DFT results

formula & case & theory & remark & transition-state energy relative to the separated reactants [eV] & shift of the transition-state energy by the inhibitor, inhibited less uninhibited surface, each at its best site [eV] \\
\hline
a-SiO2 with a surface OH coverage of 4.1 per nm² & reaction O-H* + Ru(PhEt)(Et-chd) → O-Ru(PhEt)(Et-chd·H)* (Ru(PhEt)(Et-chd) = (1-ethyl-1,4-cyclohexadiene)(ethylbenzene)ruthenium) at a full inhibitor layer of acetic acid (bound by AcOH + OH* → C2H3O2* + H2O; 3.4 per nm²), less one molecule per cell,, in-plane cell area 1.45 nm² & optB88-vdW//r²SCAN+rVV10 & not checked against measurements; a spectator ligand has slipped on or left its metal; an unconfirmed saddle; one patch of a glass that a learned potential made; the slab has a lower form & 0.40 & 1.57 \\